DFT results

When WReS2Se2 (No. 156) is calculated with SCAN, the electronic density of states near the Fermi level (within about 0.2 eV) is 0.448 states/eV per atom.
When CsO3Cl (No. 160) (-0.75% biaxial strain in the (11-20) plane) is calculated with PBE, the E_strained − E_unstrained is 0.372 meV/atom and the half-trace of the in-plane stress tensor (compression negative) is -0.161 GPa.
We ran PBE on ordered ZnSe0.5Te0.5 (No. 156) and found that its calculated density is 5.273 g/cm3, its mean NN distance is 2.536 Å, its lattice parameter a is 4.212 Å, its c-axis lattice parameter is 6.916 Å and its avg. NN distance at the Zn site (4 neighbors) is 2.586 Å.
We ran LDA on Li3As (P6/mmm) (remark: doubtful) and found that its orientationally averaged electronic relative permittivity εr,∞ is 5.564 and its direction-averaged n(0) is 2.359. Measurements on Li3As (P63/mmc) find a refractive index of 2.28 (at 589 nm).
We ran PW91 on titanium orthosilicate (No. 216) (remark: doubtful: it includes the strain energy of another functional's geometry) and found that its E_form is -2.95 eV per atom.
When ordered Sc0.5Ga0.5N (No. 156) (on the lattice of InGaN2) is calculated with PBEsol (remark: without LO-TO splitting), the ω_max(Γ) is 587 cm^-1.
We ran PET-OMAD-S+D3(BJ) (machine-learned potential) on ordered CoGe0.5Si0.5 (No. 4) (+2% biaxial strain in the (001) plane) and found that its average volume per atom is 11.1 Å³ per atom.
We ran LDA on TiW2NbCo8 (No. 160) (remark: doubtful: it includes the strain energy of another functional's geometry) and found that its E_form is -0.20 eV per atom.